Simulation summary

We ran HSE06 on GaAlP2 in Pmc21 and found that its net magnetic moment μ is 0.00 Bohr magnetons per atom. We ran the study of a defect (r2SCAN, along one configuration coordinate) on the Rb(Sr) defect in Sr₂PI in R3̄m and found that its width of the acceptor-related luminescence band at room temperature is 0.30 eV and its Huang–Rhys parameter S of the defect center is 15.0. When Rb₃Bi₂(PO₄)₃ in Ia3̄d is calculated with r2SCAN, the cell volume per atom is 14.9 Å³/atom. We ran r2SCAN on MgIrO₄ in P2₁/c and found that its enthalpy of formation is -1.46 eV per atom. When Ba16PtW7O40 in Cm is calculated with HSE06, the ρ_calc is 7.30 g/cc. We ran r2SCAN on Mg₃Ga₆As₈ in Pmm2 and found that its calculated E_g is 0.27 eV. When Pd₂Te₃ in R3̄ is calculated with r2SCAN, the cell volume per atom is 24.6 Å³/atom. We ran r2SCAN on a neutral N vacancy in Hf11Nb5N16 in P-6m2 and found that its total magnetic moment change ΔM upon vacancy formation is 0.00 μB. When a (0 0 1) slab of MnPt₄ in P2/m is calculated with r2SCAN, the r2SCAN E_ads(H₂, molecular) is -0.19 eV. We ran r2SCAN+rVV10 on NdAgCl₄ in P3 and found that its shear modulus G is 18 GPa and its Young's modulus of elasticity is 49 GPa. We ran r2SCAN on the Oᵢ defect in Ti₁₁VSi₆ in P3̄1m and found that its single-atom oxygen binding energy in the host is 2.93 eV, its effective volume of one added oxygen atom is 8.6 Å³ and its ΔM_tot of the cell on adding one O atom is 0.19 μB. When Cu2O (Pn-3m) is measured, the ionisation energy is 5.15 eV (photoemission threshold). When Cu2O (cuprite, Pn-3m) is measured, the electron affinity is 3.1 eV (300 K, approximate). We ran r2SCAN+U+rVV10 on a (1 0 0) slab of Cu₂O in C2/m and found that its depth of the valence band maximum below the vacuum level in semilocal DFT is 4.97 eV and its semi-local DFT electron affinity (EA) is 4.05 eV. We ran HSE06+D3 on Li₄BaAs₂ in R3̄m and found that its calculated E_g is 1.15 eV. We ran r2SCAN on the (100) surface of LuAgS2 in Pnma and found that its ionization potential is 6.38 eV. When a (022̄1) slab of Cs₄Mg₃GeI₁₂ in R3̄m is calculated with r2SCAN+rVV10, the γ_surf is 0.23 J m⁻². When interstitial H in Ca2YPt2 in R-3 is calculated with r2SCAN, the single-atom hydrogen binding energy in the host is 0.75 eV, the effective volume of one added hydrogen atom is -5.1 Å³ and the ΔM_tot of the cell on adding one H atom is 0.00 μB.